Calculations on gaseous HfCl4(NCMe) (name: (acetonitrile)tetrachlorohafnium) with binary-encounter-Bethe (BEB) theory on Hartree-Fock orbitals with an ωB97M-V threshold (remark: not checked against measurements; Hartree-Fock's electronic state may differ from DFT's) yield a peak electron-impact TICS of 21.8 Å² and an incident electron energy at maximum ionization cross section of 72 eV. With ωB97X-D3(BJ), we obtain for gaseous AlH3 (name: aluminium trihydride) a center–ligand internuclear distance R(Al–H) of 1.583 angstrom and a θ(H–Al–H) of 120 degrees. With r2SCAN+rVV10, we obtain for the reaction Si-C + H2 → Si-H + H-C of one molecule with one Si-C bond in amorphous SiOCN with 11% H (modelled as Si40O40N18C10H14) (at one 1.83 Å bond picked as typical, with the attacked Si bonded to 1 O, 1 N and 2 C, and the leaving C to 4 Si at angles of 105°, 107° and 117° to the bond) (remark: the glass is a bond-switching model) a zero-point contribution to the precursor-state energy (referenced to the gas-phase molecule and pristine glass) of 0.04 eV and a zero-point contribution to the energy of reaction (referenced to the isolated molecule and pristine glass) of 0.25 eV. Calculations on BaTaSe₃ (P6₃/mmc, no. 194) (r2SCAN structure) with r2SCAN + spin-orbit coupling + Boltzmann transport with a constant mean free path (remark: the same calculation in r2SCAN missed its lab check; without dispersion, so weakly bound layers or chains may lie too far apart; so anisotropic that a polycrystal's value can lie far from the mean) yield a Hall carrier concentration n_H at 295 K (from the magnitude of the mean R_H) of 0.241 ×10²² cm⁻³ and a Hall mobility per nm of mean free path at 295 K of 4.95 cm2/V·s. Calculations on an O atom (bonded to 1 In and 2 Ga; 3.38 Å from the defect) at interstitial H (charge -1; as H on metal; nearest metals In at 1.8 Å, Ga at 2.7 Å, In at 2.9 Å, Ga at 3.3 Å and Ga at 3.7 Å) in amorphous mixed oxide of indium, gallium and zinc in the atomic proportions 2:2:1 with LAK on r2SCAN geometries (remark: such values missed their lab check; a learned potential made the glass; usually not the lowest form at this charge; includes a lasting rearrangement of the glass) yield a nuclear quadrupole coupling constant C_Q of ¹⁷O of -4.65 MHz. With r2SCAN (VASP), we obtain for Si occupying the C lattice site at a (4,4)-type quadruple Shockley fault lying in the (0001) plane of SiC (P6₃mc, no. 186) (4H polytype, Zhdanov numbers counted towards the Si face, charge 0) a minimum Si–Si separation at the site nearest the fault of 2.143 angstrom, an off-center displacement of Si at the site closest to the fault plane of 0.00 angstrom, a nearest-neighbor Si–Si distance far from the fault of 2.146 angstrom, a distance of the Si atom from its ideal site in the bulk-like region far from the fault of 0.02 angstrom and a relaxation volume at a bulk-like site far from the fault plane of 15.7 Å3. With r2SCAN+rVV10, we obtain for the reaction GaMe3 → GaMe2* + Me* (GaMe3 = trimethylgallium) at a full inhibitor layer of butanethiol (bound by BuSH → C4H9S* + ½ H2; 5.9 per nm²) on clean Mo(110) (1.54 nm² cell) (remark: not checked against measurements; the inhibitors move aside, over an unknown barrier) an adsorbed-product state energy with respect to the isolated reactants of 1.19 eV. Calculations on the aqueous equilibrium [In(CH3N5)(OH)(H2O)4]²⁺ ⇌ [In(CH3N5)(OH)2(H2O)3]⁺ + H⁺ (ligand, in any protonation state: 5-aminotetrazolate) with LC-ωPBE-D3(BJ)/SMD//B3LYP-D4 with no outer waters and a literature proton hydration energy (remark: the same calculation in ωB97M-V/SMD missed its lab check; the method's mean absolute error on like measurements is 4.1 log units) yield a dissociation constant (pKa, 25 °C) of 5.7.